Calculated properties

formula; space group; functional; net spin moment [μB/atom]
Co3Au2Ga8; Cmmm; r2SCAN meta-GGA; 0.00